Calculated properties

Task: estimate the r2SCAN+rVV10 result for Cu (110) (Fm-3m) covered by AlGaN2 (100) (Pmc21) (remark: this method missed its lab check).
Answer: film k-value (static, out-of-plane) 8.77

Task: estimate the r2SCAN+rVV10 result for Mo (110) (Im-3m) covered by YScO3 (100) (Pnma) (remark: this method missed its lab check).
Answer: film k-value (static, out-of-plane) 20.2

Q: What does r2SCAN+rVV10 give for Rh (111) (Fm-3m) covered by Al2O3 (0001) (R-3c) (remark: this method missed its lab check)?
A: The film k-value (static, out-of-plane) is 11.3.

Task: estimate the r2SCAN+rVV10 result for Cm ScAl3N4(010) on Fm-3m Pt(111) (remark: this method missed its lab check).
Answer: film k-value (static, out-of-plane) 9.18

Q: What does r2SCAN+rVV10 give for IrO2 (110) (P42/mnm) covered by LaOBr (001) (P4/nmm) (remark: this method missed its lab check)?
A: The film k-value (static, out-of-plane) is 11.1.

Q: What does r2SCAN+rVV10 give for Cu (100) (Fm-3m) covered by SrZrO3 (010) (Pnma) (remark: it rests on a soft mode; this method missed its lab check)?
A: The film k-value (static, out-of-plane) is 34.5.

Task: estimate the r2SCAN+rVV10 result for I41/amd HfSiO4(101) on Im-3m Ta(110) (remark: this method missed its lab check).
Answer: film k-value (static, out-of-plane) 11.6

Q: What does r2SCAN+rVV10 give for P-3m1 La2O3(0001) on Fm-3m Ni(111) (remark: this method missed its lab check)?
A: The film k-value (static, out-of-plane) is 25.2.

Q: What does r2SCAN+rVV10 give for Ag (110) (Fm-3m) covered by LaLuO3 (100) (Pnma) (remark: this method missed its lab check)?
A: The film k-value (static, out-of-plane) is 25.5.

Q: What does r2SCAN+rVV10 give for TaC (100) (Fm-3m) covered by ZrSiO4 (100) (I41/amd) (remark: this method missed its lab check)?
A: The film k-value (static, out-of-plane) is 12.4.

Q: What does r2SCAN+rVV10 give for MoS2 monolayer covered by Ca(OH)2 (0001) (P-3m1) (remark: this method missed its lab check)?
A: The film k-value (static, out-of-plane) is 4.29.

Q: What does r2SCAN+rVV10 give for WN (0001) (P-6m2) covered by CaF2 (111) (Fm-3m) (remark: this method missed its lab check)?
A: The film k-value (static, out-of-plane) is 6.93.

Task: estimate the r2SCAN+rVV10 result for P-3m1 Ca(OH)2(0001) on Fm-3m TiN(100) (remark: this method missed its lab check).
Answer: film k-value (static, out-of-plane) 4.31

Task: estimate the r2SCAN+rVV10 result for TaC (100) (Fm-3m) covered by MgF2 (110) (P42/mnm) (remark: this method missed its lab check).
Answer: film k-value (static, out-of-plane) 5.39

Task: estimate the r2SCAN+rVV10 result for VN (100) (Fm-3m) covered by MgAl2O4 (100) (Fd-3m) (remark: this method missed its lab check).
Answer: film k-value (static, out-of-plane) 7.97

Task: estimate the r2SCAN+rVV10 result for Cm ScAl3N4(010) on P-6m2 WC(11-20) (remark: this method missed its lab check).
Answer: film k-value (static, out-of-plane) 9.18